Calculated properties

When a Zr(Al) center in ordered AlSb₀.₅As₀.₅ (space group P4̄m2, No. 115) (ordered alloy) is calculated with DD-RSH-CAM, the nearest-neighbour Zr–As distance, charge state +1 is 2.60 Å, the zirconium displacement from the lattice site in the +1 charge state is 0.16 Å, the nearest-neighbour Zr–As distance, charge state 0 is 2.63 Å and the zirconium displacement from the lattice site in the 0 charge state is 0.34 Å.